{"compound": "Ba3Si3F2", "space_group": "Cmcm", "method": "r2SCAN", "volumetric mass density [g/cm3]": 4.22, "decomposition energy (negative if stable) [meV per atom]": 103, "cohesive energy per atom [eV/atom]": 4.51, "density of states at the Fermi level [per eV per atom]": 0.40}